Calculated properties

Crystal, Space group, System, Theory, Remark, Result
"OH-terminated a-SiO2, 4.1 OH/nm²", -, "etch step (*O)3Si(OH) + HF(g) + H2O(g) → (*O)2SiF(OH) + *OH + H2O(g) (HF breaking the Si-O back bond, with H2O as the proton's relay), Si site with initial Si–O bond lengths of 1.60, 1.63, 1.64 and 1.64 Å, cell area 1.45 nm²", transition-state theory on ωB97M-V//r2SCAN+rVV10, "r2SCAN+rVV10 missed its lab check on barriers; a higher saddle may lie on the way; one patch of a glass that a learned potential made; one site of one small amorphous model; the products lie above the transition state; the surface is metastable, as it has a lower form", "log10 of the rate coefficient in s⁻¹ for crossing the activation barrier from the adsorbed state, 25 °C -4.2; log10 of the rate coefficient in s⁻¹ for crossing the activation barrier from the adsorbed state, 250 °C 3.0; log10 of the rate coefficient in s⁻¹ for crossing the activation barrier from the adsorbed state, 600 °C 6.8"
HfZrO4, "Pc, monoclinic", "silicon-aluminum pair (Si_Hf–Al_Hf), polar orthorhombic phase, Hf and Zr in alternate (001) planes, charge -1, C1 symmetry, local vibrational mode: the 2nd highest of 3, mainly a stretch of O-Si", r2SCAN, -, fraction of the mode's kinetic energy on one O atom 1.65 Å from the defect Si atom 0.53; fraction of the mode's kinetic energy on one O atom 1.64 Å from the defect Si atom 0.22; fraction of the mode's kinetic energy localized on the defect's Si atom 0.17; fraction of the mode's kinetic energy on one O atom 1.68 Å from the defect Si atom 0.03
"Langmuir–Hinshelwood step NbF5* + H* → NbF4* + HF* on H-precovered (9.8 H per nm²), Si-terminated NbSi2(10-12)", -, slab cell with a surface area of 1.53 nm², r2SCAN+rVV10//rev-vdW-DF2, "the same calculation in rev-vdW-DF2 missed its lab check on clean surfaces' barriers; it may split as it lands; the surface itself rearranges; the layer rearranges into a higher form than its reference, and a lower one may exist; the barrier may be too low, as DFT didn't follow the whole path; DFT didn't follow the whole path", ΔE‡ from the separately adsorbed reactants 2.07 eV
Ga-Zn-O in the amorphous phase (Ga:Zn at. ratio 5:1), -, "O atom (bonded to 3 Ga and 1 Zn; to 3 Ga without the defect; 3.33 Å from the defect) at an O vacancy (charge 0; the missing O was bonded to 3 Ga; nearest metals Ga at 1.2 Å, Ga at 1.7 Å, Ga at 2.6 Å, Ga at 3.1 Å and Ga at 3.1 Å)", HSE06 on r2SCAN geometries, "such values missed their lab check; a learned potential made the glass; includes a lasting rearrangement of the glass; the sign means little, as η is near 1", nuclear quadrupole coupling constant C_Q of ¹⁷O -3.81 MHz
reaction CH3OH* + I* → CH3O* + HI* on Mo(321) precovered with 5.4 I per nm², -, slab cell with a surface area of 1.11 nm², rev-vdW-DF2, this method missed its lab check on clean surfaces' barriers; it binds differently on the clean surface, "TS energy shift, covered minus clean surface, gas-referenced 1.54 eV"
monoclinic HfO2, "P21/c, monoclinic", "fluorine-sulfur pair (F_i–S_O), charge 0, spin 1/2, on the O site with 3 Hf at a mean 2.08 Å, about C1 symmetry, nucleus: Hf with 7 O at 2.04 to 2.24 Å, 4.08 Å from the atom with the most spin", DD-PBE0 on HSE06 geometries, this charge is never the stable one; the isotropic part lacks core polarization, isotropic hyperfine coupling constant of ¹⁷⁷Hf 12.5 MHz; ¹⁷⁷Hf anisotropic hyperfine parameter b (A∥ = a + 2b) 2.15 MHz
bare Ir(111), -, "band of the C-C stretch of CH3 bonded to C (2 modes per cell) at the reacting site after the step ZnEt2 → ZnEt* + Et*, 1.0 nm² cell", rev-vdW-DF2, the product may have lower forms, mean bond length ⟨r⟩ of the stretching bonds 1.523 Å
amorphous In-Ga-Zn oxide (In:Ga:Zn = 4:1:1), -, "In atom (bonded to 6 O; 3.95 Å from the defect) at an O vacancy with one H 2.5 Å away (charge -1; as H on metal; the missing O was bonded to 4 In; the metals nearest to the vacant site are In at 1.9 Å, In at 2.0 Å, In at 2.0 Å, In at 2.4 Å and In at 3.7 Å)", HSE06 on r2SCAN geometries, "such values missed their lab check, which had only other elements; a learned potential made the glass; the structure isn't a minimum in HSE06; it may ionize in a larger cell; metals trap two of the electrons, and in HSE06 such forms are almost never as stable as charge +1; includes a lasting rearrangement of the glass", ¹¹⁵In nuclear quadrupole coupling constant (C_Q) 113 MHz
gaseous Hf(NH2)2, -, name: diamidohafnium, G0W0@ωB97X-D3(BJ)//ωB97X-D3(BJ), not checked against measurements; the spin-orbit correction may lower a closed shell slightly too much, "EB of occupied level 7 (numbered from the HOMO, degenerate levels grouped) 25.8 eV"
one Co adatom on strained Pt(111) (εxx = εyy = +3%), -, -, PBEsol, not checked against measurements, hopping diffusion barrier E_hop along the lowest-barrier direction 0.349 eV
reaction iPr-amd* → CH3CH(CH3)NCCH3* + CH3CH(CH3)N* on Al/Cu-terminated η2-CuAl(001) (axes b < c < a), -, "iPr-amd: N,N'-diisopropylacetamidinate", harmonic transition-state theory on rev-vdW-DF2, this method missed its lab check on barriers, log10 of the forward rate constant in s⁻¹ at 200 °C 1.1; log10 of the forward rate constant in s⁻¹ at 300 °C 3.1; log10 of the forward rate constant in s⁻¹ at 400 °C 4.5; base-10 logarithm of the per-site reverse rate constant in s⁻¹ at 300 °C and unit coverages 2.9
Ru solute at the fcc Rh Σ3 (111)[1-10] STGB (coherent twin), -, "solute in place of Rh, solute density per area 1.33 nm⁻²", PBEsol + Landauer transport, the same calculation in r2SCAN missed its lab check on pure metals' clean boundaries; the solute hardly binds there; the solute's site lies off the boundary plane; may not be converged, excess specific resistance relative to the clean boundary 0.0114 fΩ m²; resistance-area product 0.0893 fΩ m²; electron reflection coefficient R (mean) 16.4 %; ballistic Landauer conductance per unit area 1.838 ×10¹⁵ S/m²